Simulation summary

Compound & Symmetry & Method & Wavelength of the reflectance dip [nm] & Reflectance at the local minimum of the reflection spectrum [%] \\
\hline
Nb4SiC2As & P-6m2 & r²SCAN & 410 & 47 \\
Zr$_{3}$O$_{2}$ & R-3c & r²SCAN & 420 & 44 \\
MoHf$_{2}$B$_{2}$ & P4/mbm & r²SCAN & 530 & 39 \\
GaRh$_{2}$Li & Fm-3m & r²SCAN & 560 & 42 \\
RhCuZn6 & Pmm2 & r²SCAN & 460 & 50 \\
PtRhMg$_{4}$Si$_{2}$ & P-6m2 & r²SCAN & 690 & 43 \\
SnNiTi$_{10}$Sb$_{4}$ & I422 & r²SCAN & 520 & 42 \\
GdAuIn & P-62m & r²SCAN & 430 & 45 \\
InRh$_{5}$Ti$_{4}$ & P4/mmm & r²SCAN & 610 & 46 \\
In$_{5}$NiY$_{3}$ & P-62m & r²SCAN & 490 & 46 \\
Sc2Pd6Al & R-3m & r²SCAN & 700 & 53 \\
Rh$_{2}$ZrMg$_{3}$ & Amm2 & r²SCAN & 450 & 50 \\
Ta6NiRu5 & Immm & r²SCAN & 580 & 51 \\
Y$_{2}$LaCaSe$_{4}$ & P2/m & r2SCAN+rVV10 & 440 & 6 \\
Zr4Bi3 & I-43d & r²SCAN & 420 & 40 \\
MnTiSi & P-62m & r²SCAN & 520 & 44 \\